First-principles data

## CaTiGeO5 (C2/c, No. 15)
TASK results
computed min. direct gap minus Eg (TASK mGGA): 0.04 eV

## sulvanite copper niobium sulfide (P-43m, No. 215)
TASK results
computed min. direct gap minus Eg (TASK mGGA): 0.34 eV